DFT results

formula; space group; functional; bulk-to-shear modulus ratio; longitudinal sound velocity [km s⁻¹]; transverse elastic wave velocity vt [km s⁻¹]; vm [km s⁻¹]; Debye temperature (ΘD) [K]; glass limit of κ_lat [W/m-K]
Sn2SiS4; P21/c; r2SCAN+rVV10; 1.54; 2.95; 1.74; 1.93; 196; 0.42
BaSrPtO3; C2/m; r2SCAN meta-GGA; 2.01; 4.72; 2.58; 2.88; 337; 0.85